Simulation summary

At the r2SCAN+rVV10 level, K2Cu2HgBr6 (C2/m) shows an electron mass (along b) of 0.26 m_e, an electron mass (normal to the ab plane) of 0.40 m_e and an electron mass (along a) of 1.3 m_e.
At the r²SCAN level, K4AgF5 (I4/m) shows an electron mass (in the ab plane) of 0.67 m_e and an electron mass (along c) of 0.62 m_e.